Calculated properties

Calculations on orthorhombic IrB3S3 [Cmc2_1] with GGA-PBEsol yield a total magnetic moment per atom of 0.00 μ_B/atom.

Calculations on the (100) surface of W5Si3 [I4/mcm] with r²SCAN yield a γ_surf of 2.48 J/m2.

With PET-MAD, by classical dynamics, we obtain for double perovskite Ba2ScNbO6 [Fm-3m] (element: O, temperature: 1200, vacancies: 2) (remark: an upper limit) a log10 of the O tracer diffusion coefficient (or its upper bound) at 1200 K with 2% O vacancies, from MD with a universal interatomic potential of -7.09 cm²/s and a log₁₀ σ_O (ionic, 1200 K, 2% of O sites vacant, universal-potential MD, value or upper limit) of -1.90 S/cm.

Calculations on NbO2 [I41/a] with r²SCAN yield an enthalpy of formation of -2.79 eV/atom. In experiments on NbO2 (α, I41/a), the formation enthalpy is -796.22 kJ/mol, or -2.7507 eV/atom (298 K).

Calculations on CuZnTe2 [Pmc21] with GGA-PBE yield a V/N of 27.5 A^3/atom.

With r²SCAN, we obtain for cubic K2GeWO6 [Fm-3m] an Eb (hydrogenic donor) of 45.61 meV, an aB* of a hydrogen-like donor of 4.4 angstrom and a static dielectric constant for point-charge screening of 33.3.

Calculations on CuI doped with zinc (10^20.7 cm⁻³) and silver (10^19.5 cm⁻³) at a growth temperature of 300 °C and an anion share of 0.2 with VASP (PBEsol with hybrid band edges) yield a log10 of the free hole concentration p in cm⁻³ of 17.51, an acceptor level EA of 0.150 eV and a log10 of the compensating charge concentration in cm⁻³ of 19.08.

Calculations on LiBeN [P21/c] with r²SCAN yield an enthalpy of formation of -0.95 eV/atom.